[r2SCAN and HSE06] Ca3MnN3 (space group Cmcm): static permittivity = 18.7
[r2SCAN] Mg3SeS2 (space group Cc): static permittivity = 6.4
[PBEsol+U] Cu3GeO4 (space group Pmn21): static permittivity = 14.5
[r2SCAN and r2SCAN+rVV10] ordered Sr0.75Ca0.25Te (space group Cmmm): static permittivity = 10.6
[r2SCAN+U and HSE06] glaserite-type Na3Fe(PO4)2: static permittivity = 10.8
[r2SCAN+rVV10 and HSE06] Ba3VS5 (space group Pnma): static permittivity = 13.6
[r2SCAN] OsSbTe (space group P21/c): static permittivity = 26.5
[r2SCAN+U and HSE06] BaYCuCoO5 (space group P4mm): static permittivity = 16.9
[r2SCAN] BiMgVO5 (space group P21/c): static permittivity = 15.5
[r2SCAN and HSE06] Gd4Zr3O12 (space group P1): static permittivity = 21.9
[r2SCAN+U and HSE06] CaFe2F10 (space group Pc): static permittivity = 6.2
[r2SCAN and HSE06] CaCuMgF6 (space group P-31c): static permittivity = 5.9